Computed values

formula & symmetry & system & functional & remark & result \\
\hline
rhombohedral HfWCSi & R3m & - & r²SCAN+rVV10 & doubtful: it includes the strain energy of another functional's geometry & ΔE$_f$ -0.33 eV/atom \\
tetragonal Sr$_2$TiVO$_6$ & P4/mmm & (100) in-plane biaxial strain of +1.6%, no out-of-plane cell relaxation & MACE-MPA-0 (machine-learned potential) & - & E$_{strained}$ − E$_{unstrained}$ 7.738 meV atom⁻¹; mean in-plane stress σ$_∥$ (positive = tensile) 6.145 GPa \\